{"compound": "Ba4Nb14O23", "space_group": "Cmmm", "system": "interstitial Si", "method": "r2SCAN meta-GGA", "E_b of one added Si atom [eV]": -4.26, "lattice volume expansion due to a single silicon interstitial [Å³]": 10.5, "change in total magnetic moment of the cell on adding one Si atom [μ_B]": 0.00}
{"compound": "Nb5Ba2O9", "space_group": "No. 123", "system": "silicon interstitial defect", "method": "r2SCAN meta-GGA", "E_b of one added Si atom [eV]": -5.48, "lattice volume expansion due to a single silicon interstitial [Å³]": 31.6, "change in total magnetic moment of the cell on adding one Si atom [μ_B]": 1.02}
{"compound": "Sc3SbTe3", "space_group": "I4132", "system": "interstitial Si", "method": "r2SCAN+rVV10", "remark": "with one Sc atom pushed out of its site, with the framework broken", "E_b of one added Si atom [eV]": -1.82}
{"compound": "W3Ti", "space_group": "No. 225", "system": "silicon interstitial defect", "method": "r2SCAN meta-GGA", "E_b of one added Si atom [eV]": -4.42, "lattice volume expansion due to a single silicon interstitial [Å³]": 20.6, "change in total magnetic moment of the cell on adding one Si atom [μ_B]": 0.00}
{"compound": "BeHg2Te3", "space_group": "No. 36", "system": "silicon interstitial defect", "method": "r2SCAN+rVV10", "E_b of one added Si atom [eV]": -2.33, "lattice volume expansion due to a single silicon interstitial [Å³]": 24.2, "change in total magnetic moment of the cell on adding one Si atom [μ_B]": 0.00}
{"compound": "Ga2V3C", "space_group": "No. 213", "system": "silicon interstitial defect", "method": "r2SCAN meta-GGA", "remark": "with one C atom pushed out of its site", "E_b of one added Si atom [eV]": -4.83, "lattice volume expansion due to a single silicon interstitial [Å³]": 22.4}
{"compound": "Be3ZnO4", "space_group": "No. 121", "system": "silicon interstitial defect", "method": "r2SCAN meta-GGA", "E_b of one added Si atom [eV]": -7.69, "lattice volume expansion due to a single silicon interstitial [Å³]": 22.5, "change in total magnetic moment of the cell on adding one Si atom [μ_B]": 0.00}
{"compound": "Hf4N3", "space_group": "No. 160", "system": "silicon interstitial defect", "method": "r2SCAN meta-GGA", "E_b of one added Si atom [eV]": -1.03, "lattice volume expansion due to a single silicon interstitial [Å³]": 16.8, "change in total magnetic moment of the cell on adding one Si atom [μ_B]": -4.71}
{"compound": "fluorite-type cobalt disilicide", "space_group": "No. 225", "system": "interstitial silicon", "method": "r2SCAN meta-GGA", "remark": "with one Co atom pushed out of its site, with the framework broken", "E_b of one added Si atom [eV]": -1.43}
{"compound": "Zn2HgO3", "space_group": "No. 43", "system": "silicon interstitial defect", "method": "r2SCAN meta-GGA", "remark": "with the framework broken", "E_b of one added Si atom [eV]": 3.45}
{"compound": "IrHf3", "space_group": "No. 121", "system": "silicon interstitial defect", "method": "r2SCAN meta-GGA", "remark": "with the framework broken", "E_b of one added Si atom [eV]": -0.48}
{"compound": "Mn5Si3-type Zr5Si3", "space_group": "P63/mcm", "system": "interstitial Si", "method": "r2SCAN meta-GGA", "E_b of one added Si atom [eV]": 0.63, "lattice volume expansion due to a single silicon interstitial [Å³]": 13.5, "change in total magnetic moment of the cell on adding one Si atom [μ_B]": 0.00}